First-principles data

Formula; Space group; Case; Theory; Remark; Result
NbNi₃ (100) surface; Pmmn; 4.3 Å film; DFT-LDA; doubtful: it includes the strain energy of another functional's geometry; surface energy 2.82 J/m²
GaAlN₂; P3m1; silicon-for-nitrogen substitution (site 1 of 6), 5.56% Si; DFT (PBEsol); -; "calculated widest gap near the Fermi level 0.871 eV; calculated gap between filled and empty levels 0.000 eV"